Computed values

3C-silicon carbide in #216, Fe-on-Si substitution, 3C polytype, charge +1, spin 1/2, about D2d symmetry, nucleus: Fe with 4 C at 1.89 to 1.90 Å, part of the defect and with the most spin by PBEsol on HSE06 geometries (remark: the ground state is unsure; may be spin-contaminated; not a gapped ground state in this method) => spin density integrated over the atom's Voronoi cell 0.930 electrons
monoclinic hafnium oxide in #14, interstitial Ir atom, charge +2, spin 1/2, about Ci symmetry, nucleus: Hf with 7 O at 2.04 to 2.23 Å, 7.03 Å from the atom with the most spin, mean of 2 alike by PBEsol on HSE06 geometries => spin density integrated over the atom's Voronoi cell 0.001 electrons